Simulation summary

Compound & System & Theory & Remark & Al–Cl distance of the newly created bond at the product geometry [Å] \\
\hline
Al$_2$O$_3$(1$\bar{1}$02) (α phase) with a hydroxylated surface of 4.1 terminal and 4.1 bridging OH per square nanometre & etch step *Al + *OH + HCl(g) + H2O(g) → *Al-Cl + H2O(g) + H2O(g) (HCl turning OH into H2O, with H2O as the proton's relay), 1.22 nm² cell & r2SCAN+rVV10 & the path is probably at a poor site & 2.24 \\